First-principles data

Task: estimate the r²SCAN with HSE06 band edges result for the interface between ZrOs and AlN(000-1) (remark: this method failed its lab check).
Answer: n-type Schottky barrier 2.64 eV and p-type Schottky barrier 2.97 eV

Q: What does DFT-r2SCAN give for the interface between RhSn2 and Ge(110)?
A: The interfacial energy is 0.64 J/m^2.

Q: What does r²SCAN+rVV10 give for the Pnma NiGe(101)/Pm-3m LaAlO3(110) interface (remark: this method failed a lab check: work of separation)?
A: The interface separation energy is 1.32 J/m^2.

Q: What does DFT-r2SCAN give for ScNi2Ga on diamond(001)?
A: The interfacial energy is 3.55 J/m^2.

Task: estimate the r²SCAN+rVV10 result for the P42/nmc ZrO2(001)/P21/c TaON(100) interface.
Answer: interface separation energy 3.09 J/m^2, shortest interatomic distance across the interface 2.03 angstrom and interfacial dipole -0.71 eV

Task: estimate the r²SCAN+rVV10 result for I4/mmm TaNi2(110) on R-3m Bi3Se4(0001).
Answer: interface separation energy 1.72 J/m^2, shortest interatomic distance across the interface 2.42 angstrom and contact potential 0.12 eV

Q: What does r²SCAN+rVV10 give for R-3m Bi3Se4(0001) on R3m MoS2(0001)?
A: The shortest interatomic distance across the interface is 3.41 angstrom and the interfacial dipole is -0.20 eV.

Task: estimate the r²SCAN+rVV10 with HSE06 band edges result for 1L-MoSi2N4/1L-MgAl2Se4.
Answer: conduction band discontinuity ΔE_c (positive if higher in MoSi2N4) -0.351 eV